rev-vdW-DF2 gives CHC(O)CHCO adsorbed on Co(0001) a closest C(ads)–Co(surf) contact of 1.93 Å, a closest O(ads)–Co(surf) contact of 1.96 Å, a longest carbon-hydrogen bond length in the adsorbate of 1.12 Å, a maximum C-C bond length within the adsorbate of 1.47 Å and a longest carbon-oxygen bond length in the adsorbate of 1.36 Å.